First-principles data

Calculations on the band of the bend of OH bonded to La and Si (mixed with the Si-O stretch of OH bonded to La and Si; the 3rd highest in wavenumber of 3 such; one mode per cell) at the reacting site before the step La-O-H* + Hf(NMe2)4 → La-O-Hf(NMe2)3* + HNMe2 (earlier: LaCp3 binds at O-H and loses Cp as CpH, then H2O replaces the grafted group's Cp with OH, releasing CpH (twice)) on α-cristobalite SiO2(101) with 4.9 single silanols per nm² (1.6 nm² cell) with rev-vdW-DF2 (remark: such values missed their lab check in r2SCAN+rVV10; other bonds also changed, which the equation doesn't show) yield a harmonic frequency ω of 909 cm⁻¹.
Calculations on N transport along the Σ5 (001) twist grain boundary in fcc Ir with PBEsol (remark: the same calculation in r2SCAN missed its lab check) yield a diffusion activation energy along [310], including any defect formation of 1.76 eV, a diffusion activation energy along [-130], including any defect formation of 1.76 eV, a minimum activation energy over directions, referenced to bulk diffusion of -0.35 eV and an effective boundary activation energy with segregation, Qgb + E_seg, minus the bulk activation energy (lowest-Q direction) of -2.04 eV.
With HSE06 ΔSCF on r2SCAN+rVV10 geometries, we obtain for an N atom (in C12H33HfN4; bonded to 2 C and Hf, and to Hf of the surface) of reacted Hf(NEtMe)4 (turned into C12H33HfN4 (with H from the slab, on Hf and O)) on hydroxyl-covered m-HfO2(-111) with terminal OH at 2.3/nm², bridging OH at 2.3/nm² and H2O at 2.3/nm² (coverage = 0.76/nm2) (remark: not checked against measurements; other products may be lower) a N 1s CLS (reference: N bound to 2 C and 1 Hf in gas-phase TEMAHf) of -0.12 eV.
Calculations on an O atom (bonded to 2 In and 1 Zn; 3.07 Å from the defect) at an O vacancy (charge 0; the missing O was bonded to 3 In; nearest metals In at 1.6 Å, In at 1.9 Å, In at 2.1 Å, In at 3.6 Å and In at 3.6 Å) in amorphous In-Zn-O with In:Zn = 5:1 with r2SCAN (remark: such values missed their lab check; a learned potential made the glass) yield a C_Q(¹⁷O) of 2.25 MHz and an electric field gradient asymmetry parameter of 0.57.
Calculations on the point defect Na_In in bixbyite indium oxide (In site with O coordination number 6 and average bond distance 2.18 Å, supercell moment 1 μB for charge -1, 0 μB for charge -2) with HSE06 (remark: one charge is never the lowest (negative U); such barriers missed their lab check, and real ones can be far lower) yield a classical electron trapping barrier from configuration-coordinate potential energy curves, defect charge -1 before capture of 0.01 eV.
Calculations on gaseous AlOCl (name: chlorooxoaluminium) with binary-encounter-Bethe (BEB) theory on Hartree-Fock orbitals with an ωB97M-V threshold (remark: this method missed its lab check) yield a σ_max (total electron-impact ionization) of 7.52 Å².
With r2SCAN, we obtain for Sc on Hf's site next to interstitial H in HfZrO4 in Pc (polar orthorhombic phase, Hf and Zr in alternate (001) planes, charge -2) a net atomic charge from Bader analysis for one Zr atom 5.2 Å from the center of the defect of 2.66 e.
Calculations on the aqueous reaction HfF3-OSi(OH)3 + F⁻ (Hf–O cleavage, Hf silicate cluster model) (pathway with the entering group first bound to the metal, at 1 M etchant with 3 more explicit waters) with LC-ωPBE-D3(BJ)/SMD//B3LYP-D4 (remark: this method missed its lab check; includes the metal's uptake of water; the metal may hold too few waters; forms with a further bridge, which can be much lower, were left out) yield a free energy of the third transition state (Hf-O bond breaking) with respect to the isolated reactants at 25 °C of -56.4 kJ/mol.
Calculations on interstitial O near the interface of Hf0.5Zr0.5O2/SiO2 on Si(001) (1.5 Å into the amorphous SiO2 from interface 2, the first interface of SiO2 with Hf0.5Zr0.5O2, bonded to 1 O + 1 Si at charge 0, bonded to 2 Si at charge -2) with HSE06 (remark: one site in one model; one charge is only metastable; the defect moves or rebonds away from this site; its depth differs with its charge; this method missed its lab check) yield a defect level (0/-1) above EV of silicon of -0.07 eV, a (0/-1) charge transition level below the CBM of Si of 1.20 eV, a 0/-1 trap level above the valence band edge of amorphous SiO2 of 3.52 eV, an Ec − E(0/-1), amorphous SiO2 of 3.95 eV, a 0/-1 trap level above the valence band edge of amorphous Hf0.5Zr0.5O2 of 3.03 eV and an Ec − E(0/-1), amorphous Hf0.5Zr0.5O2 of 2.28 eV.
With HSE06, we obtain for interstitial H near the nitrided SiO2/4H-SiC(11-20) interface (in 4H-SiC at 3.7 Å from interface 1, charge-dependent bonding: 1 C + 1 Si (+1), 3 Si (-1)) (remark: one site in one model; a metastable level; this method missed its lab check; includes rebonding) a vertical charge transition level (charge 0 to -1) above the valence-band maximum of 4H-SiC of 3.33 eV, a Franck-Condon relaxation energy in charge state -1 after the vertical transition from 0 of 2.08 eV, a vertical charge transition level (charge -1 to 0) above the valence-band maximum of 4H-SiC of 0.59 eV, a Franck-Condon relaxation energy in charge state 0 after the vertical transition from -1 of 0.67 eV and an offset ΔQ of the potential energy minima in the configuration coordinate diagram, 0/-1 of 4.6 amu^½ Å.
With ωB97X-D3(BJ), we obtain for gaseous Rh(N(CH3)2)(cod) (cod: 1,5-cyclooctadiene) a net dipole moment of 1.10 D.
With HSE06 on r2SCAN geometries, we obtain for a hydroxyl's H at interstitial H (charge -1; with two electrons trapped on metals) in In-Ga-Zn oxide (amorphous, 2:3:1 metal atomic ratio) (remark: such values missed their lab check, which had only other elements; a learned potential made the glass; some sites may ionize in a larger cell; some sites aren't minima in HSE06; some sites include a lasting rearrangement of the glass; most sites are probably less stable than at charge +1) a site-averaged ²H NMR quadrupolar coupling magnitude C_Q (4 sites whose oxygen is bonded to 2 indium and 1 zinc neighbours) of 0.202 MHz, a mean abs(C_Q) of ²H over 3 sites where the attached O is coordinated by 3 In of 0.240 MHz, a site-averaged ²H NMR quadrupolar coupling magnitude C_Q (7 sites whose oxygen is bonded to 1 indium and 1 gallium neighbours) of 0.180 MHz and a site-averaged ²H NMR quadrupolar coupling magnitude C_Q (3 sites whose oxygen is bonded to 1 indium and 1 zinc neighbours) of 0.259 MHz.
Calculations on RuAl (CsCl structure) Σ3 (111)[1-10] STGB containing Zn substituted for Al (number of solute atoms per unit GB area = 6.49 nm⁻²) with r2SCAN + Landauer transport (remark: this method missed its lab check on pure metals' clean boundaries; may not be converged) yield an added area-specific resistance vs. the undoped boundary of -0.18 fΩ m², an area-normalized resistance of 1.33 fΩ m², a 1 − T̄ (T̄ = mean electron transmission probability) of 64.8 % and a Landauer conductance per unit area of 0.4883 ×10¹⁵ S/m².
Calculations on Be on Si's site next to P on Si's site in 4H-SiC in P63mc (4H polytype, charge 0, spin 1/2, on the hexagonal site of Si and the quasi-cubic site of Si, about C1 symmetry, nucleus: P with 4 C at 1.78 to 1.84 Å, part of the defect, 4.51 Å from the atom with the most spin) with DD-PBE0 on HSE06 geometries yield a site spin magnetisation (Voronoi-cell integration) of 0.003 electrons.
Calculations on one impact of a neutral 50 eV Ar atom on chlorine-terminated Si0.5Ge0.5 (100) in the 2×1 reconstruction with singly capped dimer atoms (incident at 75° from the normal, on a line that passes 1.96 Å from Cl 2.0 Å above the top and 1.78 Å from Cl 1.9 Å above the top, slab at 0 K, at the moment of the greatest force on the projectile) with HSE06 on r2SCAN geometries (remark: not checked against measurements; one trajectory, not a mean) yield a potential energy referenced to the undisturbed surface and a distant projectile of 2.84 eV.
Calculations on the reaction Ru(EtCp)2* + O* → Ru(cyclo[C(CH2CH3)CCHCHCH])(EtCp)* + OH* on Ru(10-15) precovered with 5.9 O per nm² (surface cell area 1.69 nm²) with r2SCAN+rVV10//rev-vdW-DF2 (remark: the same calculation in rev-vdW-DF2 missed its lab check on clean surfaces' barriers; the search may have missed a lower arrangement of the layer; the clean surface's cell may differ in width) yield an ETS(covered) − ETS(clean), both relative to the gas phase of 2.17 eV.
Calculations on an O vacancy in amorphous In-Ga oxide (In:Ga = 3:1) (180-atom sample no. 5) with HISS + transition-state theory with r2SCAN prefactors (remark: a learned potential made the glass; not checked against measurements; corrected for the glass's own relaxation) yield a log10 D (cm²/s) at 100 °C, q = +2 of -22.8, a log10 D (cm²/s) at 200 °C, q = +2 of -18.1, a log10 D (cm²/s) at 300 °C, q = +2 of -15.1 and a log10 D (cm²/s) at 400 °C, q = +2 of -13.1.
Calculations on the 13 O atoms (those within 4 Å of the defect) at an O vacancy (charge +2; the missing O was bonded to 4 Zn; nearest metals Zn at 2.2 Å, Zn at 2.4 Å, Zn at 2.5 Å, Zn at 2.8 Å and Zn at 3.5 Å) in amorphous In-Zn-O with In:Zn = 1:3 with r2SCAN (remark: not checked against measurements; a learned potential made the glass; without the cell's charged background, about 0.2 eV higher per unit of positive charge) yield an average initial-state O 1s core-level binding energy shift relative to the same atoms in the defect-free structure of 0.25 eV.
With HSE06 on r2SCAN geometries, we obtain for a Ga atom (bonded to 5 O at 1.87 to 1.99 Å) in amorphous In-Ga-O with In:Ga = 1:5 (undefected host, quenched structure no. 4) (remark: such values missed their lab check; a learned potential made the glass) a C_Q (e²qQ/h) of ⁷¹Ga of 9.9 MHz.
Calculations on an ordered monolayer of the phosphonic acid C6H6F9O3P (R-PO(OH)2 → RPO3H* + ½ H2, R = 1H,1H,2H,2H-perfluorohexyl) on Au(111) (clean surface) (3.43 molecules/nm², 1 per cell) with r2SCAN+rVV10 on rev-vdW-DF2 geometries (remark: this kind of calculation missed its lab check; such changes were mostly too negative; without the herringbone reconstruction) yield a work function change upon coating of 0.92 eV.
With r2SCAN, we obtain for an In atom (neighbours O at 2.09, 2.11, 2.15, 2.23 and 2.25 Å; nearest metal Zn at 3.19 Å; 4.91 Å from the defect) at an O vacancy holding one H (charge 0; as H on metal; the missing O was bonded to 1 In and 2 Ga; nearest metals Ga at 1.7 Å, Ga at 1.9 Å, In at 2.4 Å, Ga at 3.4 Å and Zn at 3.5 Å) in In-Ga-Zn oxide (amorphous, 1:4:1 metal atomic ratio) (remark: a learned potential made the glass; it may ionize in a larger cell; this form is never the stable one in HSE06) a local s spin magnetization inside the PAW sphere of 0.008 electrons, a p-electron spin moment of the atom within its PAW sphere of 0.001 electrons and a d contribution to the atomic spin moment inside the PAW sphere of 0.002 electrons.
Calculations on V_O near the interface of orthorhombic HfO2 with its (100) face on amorphous Al2O3 (0.0 Å into the amorphous Al2O3 from interface 1, total charge +1, reaction: H in the O vacancy → the vacancy + H on a nearby anion) with HISS + transition-state theory with a kT/h prefactor (remark: one path at one site in one model; not checked against measurements) yield a log₁₀ of the forward reaction rate (s⁻¹) including zero-point energy at 125 °C of -24.2 and a log₁₀ of the forward reaction rate (s⁻¹) including zero-point energy at 400 °C of -8.8.
With r2SCAN-D4/SMD//B3LYP-D4, we obtain for the aqueous cleavage of the Ge-Si bond of GeH2-Si on an edge of a ten-atom cage cut from silicon and capped with H, as on a (100) face, with Si elsewhere (a cluster model of SiGe) by HF2⁻ (direct reaction in 1 M etchant without forming an adduct, 3 extra explicit solvent waters) (remark: this method missed its lab check) a relative Gibbs energy of the pre-reactive complex (25 °C, separated reactants as zero) of 26.7 kJ/mol, a G(TS) − G(separated reactants) at 25 °C for forming Ge-F, breaking Ge-Si and transferring H of 151.3 kJ/mol and a G(product complex) − G(separated reactants) at 25 °C of 42.6 kJ/mol.
With ωB97M-V//ωB97X-D3(BJ), we obtain for gaseous Y(allyl)2 (name: bis(allyl)yttrium) (remark: not checked against measurements) an AIE of 4.97 eV.